BN (boron nitride) in F-43m, cubic, pair made of a beryllium-for-boron substitution and a carbon-for-nitrogen substitution, charge -1, spin 1/2, about C3v symmetry, nucleus: B with 4 N at 1.53 to 1.58 Å, 4.08 Å from the atom with the most spin, mean of 3 alike | PBEsol on HSE06 geometries | isotropic ¹¹B hyperfine coupling a: 3.70 MHz | axial ¹¹B hyperfine coupling b (A∥ = a + 2b): 1.07 MHz | quadrupole coupling eQVzz/h of ¹¹B: -0.40 MHz | net spin on the atom (in its Voronoi cell): 0.007 electrons
wurtzite AlN in P63mc, B on Al's site next to C on N's site, charge 0, spin 1/2, about C1 symmetry, nucleus: B with 1 C at 1.65 Å and 3 N at 1.66 to 1.69 Å, part of the defect, 1.65 Å from the atom with the most spin | hybrid DFT (HSE06) (remark: in a test radical the isotropic part was over 25% off the all-electron value) | isotropic ¹¹B hyperfine coupling a: -20.1 MHz | axial ¹¹B hyperfine coupling b (A∥ = a + 2b): 1.35 MHz